Simulation summary

formula & symmetry & theory & result \\
\hline
intermetallic TiCoRhCu & Pmmm & r2SCAN + SOC & orbital moments (spins along b, Ti) -0.012 μB \\
L10 platinum manganese & - & r2SCAN + SOC & orbital moments (spins along c, Mn) 0.026 μB; orbital moments (spins along [110], Mn) 0.020 μB \\
intermetallic Ti₄Mn₃Co & Pmmm & r2SCAN + SOC & orbital moments (spins along b, Co) 0.045 μB \\
niobium iron silicide Nb₂Fe₃Si & P6₃/mmc & r2SCAN + SOC & orbital moments (spins along c, Nb) 0.006 μB; orbital moments (spins along c, Fe) 0.048 μB; orbital moments (spins along a, Fe) 0.052 μB \\